At the r2SCAN+rVV10 level, wurtzite Al0.67Sc0.33N with Zn on 4.17% of the cation sites and Si on 4.17% of the cation sites (stress-free, one quasi-random Al28Sc16Si2Zn2N48 cell) (remark: not checked against measurements) shows an a-axis lattice parameter of 3.257 Å and a c lattice parameter of 5.013 Å.
According to HSE06, polar orthorhombic (Pca21) Hf0.5Zr0.5O2 with Y on 6.25% of the cation sites, compensating vacancies on 1.56% of the O sites and uncompensated vacancies on 1.56% of the O sites (stress-free, one quasi-random Hf15Zr15Y2O62 cell) (remark: not checked against measurements) has an a-axis lattice parameter of 5.269 Å, a b-axis lattice parameter of 5.062 Å and a c lattice parameter of 5.093 Å.